DFT results

r2SCAN+D3(BJ)-ATM gives monoclinic HfSe$_{2}$I$_{2}$ (No. 12) an E$_{form}$ of -1.11 eV atom⁻¹.
DFT-PBEsol predicts that tetragonal SrAl$_{2}$Te$_{4}$ (No. 97) has a single-crystal elastic constant C33 of 74.55 GPa, a single-crystal elastic constant C44 of 20.62 GPa, an isotropic Poisson ratio (VRH) of 0.244, a polycrystalline longitudinal sound velocity of 3.256 km/s, a transverse acoustic velocity v$_{T}$ in polycrystalline form of 1.893 km/s and a Debye temperature from elastic constants of 196.9 K.